| Compound | Space group | Case | Functional | Theoretical minimum direct energy gap [eV] |
|---|---|---|---|---|
| Al6As7Ga | I-4m2 | - | PBE | 1.500 |
| Ge2N4Zr | R3m | +1.5% uniaxial strain along [0001] | WC | 0.742 |
| Zn2SSe | P3m1 | - | AM05 | 1.548 |
| Br3Cs2F3GaTl | R3m | - | HSE06@PBE | 2.401 |